1. amorphous HfO2 with 6.7 OH per nm², reaction [CH3O3S]* + Hf(NMe2)4 → NMe2* + [CH3O3S]Hf(NMe2)3* (Hf(NMe2)4 = tetrakis(dimethylamido)hafnium) at a full inhibitor layer of methanesulfonic acid (bound by MeSO3H + OH* → CH3SO3* + H2O; 4.2 per nm²), less one molecule per cell,, 1.19 nm² cell, gas at 10 Pa: transition-state theory on HSE06-D3(BJ)//r²SCAN+rVV10 (remark: not checked against measurements; from a constrained structure, not a true saddle; one patch of a glass that a learned potential made; the reference layer relaxed to a lower form; with estimated vibrations) log10 of the rate constant of the reaction from the adsorbed state in s⁻¹ (250 °C) -1.5
2. clean molybdenum (110) surface, reaction MoO2Cl2 → MoO2Cl* + Cl* at a full inhibitor layer of N,N-dimethylaniline (bound by PhNMe2 → C8H10N* + ½ H2; 2.0 per nm²), 1.54 nm² cell, gas at 10 Pa: transition-state theory on optB88-vdW//r²SCAN+rVV10 (remark: not checked against measurements; a higher saddle may lie on the way; from a constrained structure, not a true saddle; with estimated vibrations) log10 of the rate constant of the reaction from the adsorbed state in s⁻¹ (400 °C) 4.2